Simulation summary

amorphous InGaZnO4, In atom (bonded to 6 O; 2.60 Å from the defect) at an O vacancy holding two H (charge +2; as one H on metal and a hydroxyl; the missing O was bonded to 2 Ga and 1 Zn; nearest metals Ga at 1.8 Å, Ga at 1.9 Å, Zn at 2.5 Å, Zn at 3.9 Å and Ga at 3.9 Å) by HSE06 on r2SCAN geometries (remark: such values missed their lab check, which had only other elements; a learned potential made the glass) → ¹¹⁵In quadrupolar coupling constant C_Q -188 MHz